Calculated properties

At the DFT (r2SCAN) level, BaSnO3 (barium metastannate) [Pm-3m] (cubic perovskite structure, in tension along [100], other stresses relaxed) (remark: past the first instability in r2SCAN) shows a shortest Sn–O bond length at peak stress among bonds present in the unstrained crystal of 1.99 angstrom, a maximum Sn–O bond length at peak stress (bonds as defined in the unstrained crystal) of 2.53 angstrom, a shortest Ba–O bond length at peak stress among bonds present in the unstrained crystal of 2.82 angstrom and a maximum Ba–O bond length at peak stress (bonds as defined in the unstrained crystal) of 3.22 angstrom.